crystal	symmetry	system	functional	work function Φ [eV]	experiment
cubic Tb2PdAg	Fm-3m	(331) slab	DFT-r2SCAN	3.14	-
tetragonal Ti2Ru	I4/mmm	(110) slab	DFT-r2SCAN	4.32	-
triclinic Fe2Co13	P-1	(2-10) slab	DFT-r2SCAN	5.06	-
tetragonal La3Tb	I4/mmm	(112) slab	DFT-r2SCAN	3.19	-
trigonal ThIr2O6	P-31m	(10-11) slab	DFT-r2SCAN	4.77	-
trigonal Ti6N	P-31m	(10-10) slab	DFT-r2SCAN	3.27	-
Si2Te	Cmcm	(010) surface	r²SCAN+D4	4.10	-
orthorhombic ZrTa2C2	Immm	(001) slab	DFT-r2SCAN	2.57	-
monoclinic Ta2Cr2C3	C2/m	(101) slab	DFT-r2SCAN	3.76	-
Mo2Be3B2	Cmmm	(150) surface	DFT-r2SCAN	4.73	-
Mn5Si3-type Y5Si3	-	(10-12) slab	DFT-r2SCAN	3.42	Y5Si3 (P63/mcm): work function 3.5 eV
tetragonal CaZrMn4Si4	P4/mmm	(001) slab	DFT-r2SCAN	2.17	-
trigonal PrAl2Si2	P-3m1	(10-13) slab	DFT-PBEsol	4.20	-
trigonal Sc2N	P-3m1	(01-13) slab	DFT-r2SCAN	3.17	-
tetragonal LaNi2P2	I4/mmm	(103) slab, no spin	DFT-r2SCAN	3.38	-
orthorhombic Y3C	Immm	(001) slab	vdW-DF3-opt2	3.22	-
orthorhombic Cu3Sn	Cmcm	(001) slab	DFT-r2SCAN	4.66	-
trigonal LiMgPt2Al2	P-3m1	(11-20) slab	DFT-r2SCAN	4.46	-
NaTl-type LiIn	-	(311) slab	DFT-r2SCAN	3.81	-
B19 TiPd	-	(001) slab	DFT-r2SCAN	4.42	-
fcc calcium	-	(110) slab	DFT-r2SCAN	2.85	Ca (Fm-3m): work function 2.96 eV (photoelectric effect)
NbV3C2	Imma	(013) surface	DFT-r2SCAN	4.28	-
orthorhombic PdIn3	Cmcm	(131) slab	DFT-r2SCAN	4.14	-
La3Si	Pnma	(010) surface	DFT-r2SCAN	2.49	-